Computed values

r2SCAN meta-GGA predicts that CoRhIr2 in I4/mmm, no. 139 has a Co 3d partial density of states at the Fermi level per eV per Co atom of 0.75, a Rh 4d partial density of states at the Fermi level per eV per Rh atom of 0.41 and an Ir 5d partial density of states at the Fermi level per eV per Ir atom of 0.69.
r2SCAN+rVV10 gives Ba3Zr2S7 in P42/mnm a band gap pressure coefficient of -15.6 meV/GPa, a calculated bandgap volume deformation potential αV of 1.03 eV, a calculated direct-gap volume deformation potential aV of 0.80 eV and a bulk modulus −V(∂P/∂V) of 66.4 GPa.